With r²SCAN, we obtain for the neutral V_Ag defect in Ag₂PbGeS₄ (Ama2) (in the silver-rich limit) an E_f of 0.62 eV. With r²SCAN, we obtain for the neutral V_Ni defect in Y₃Ni₆Zn₅ (Immm) (in the nickel-rich limit) an E_f of 1.02 eV. With r²SCAN, we obtain for the neutral V_Pt defect in Sc₂TiPt₃ (Immm) (in the platinum-rich limit) an E_f of 2.64 eV. With r²SCAN, we obtain for a neutral Zn vacancy in CaRhZn2 (Pnma) (Zn-rich) an E_f of 1.42 eV.